DFT results

## wurtzite CoO(0001) with 5.7 bridging OH per nm² (a model of cobalt's native oxide), reaction Ru(tmm)(CO)3 → C7H5O3Ru* + H* (by C-H scission, and then H2O leaves to the gas; Ru(tmm)(CO)3 = tricarbonyl(trimethylenemethane)ruthenium) at a full inhibitor layer of (dimethylamino)trimethylsilane (bound by SiMe3(NMe2) + H* → SiC3H9* + C2H7N; 2.8 per nm²), less one molecule per cell,, 1.40 nm² cell
r2SCAN+rVV10 results
Bader partial charge on the reacting Co atom in the transition-state structure: 1.24 e
Bader partial charge on the reacting O atom in the transition-state structure: -1.24 e
Bader partial charge on the reacting C atom in the transition-state structure: -0.53 e
Bader partial charge on the reacting H atom in the transition-state structure: 0.48 e

## methylated amorphous SiO2 (a model of SiOCH), with 2.8 Si-CH3 and 1.4 OH per nm², carrying the product of O-H* + CoCp2 → O-Co(C5H5)* + CpH, reaction Co(C5H5)* + H2 → CoH* + CpH, lateral cell area: 1.45 nm²
r2SCAN+rVV10 results
remark: one patch of a glass that a learned potential made; the precursor's own reaction is doubtful; the slab may have a lower form
Bader partial charge on the reacting Co atom in the transition-state structure: 0.89 e

## amorphous Al2O3 with 7.2 OH per nm² after the reaction O-H* + CoCp2 → O-Co(C5H5)* + CpH, reaction Co(C5H5)* + H2 → CoH* + CpH, lateral cell area: 1.11 nm²
r2SCAN+rVV10 results
remark: one patch of a glass that a learned potential made; the precursor's own reaction is doubtful; the reference surface isn't in its lowest form; the reference surface relaxed to a lower form; the slab has a lower form; the surface rearranged as it relaxed
Bader partial charge on the reacting Co atom in the transition-state structure: 0.86 e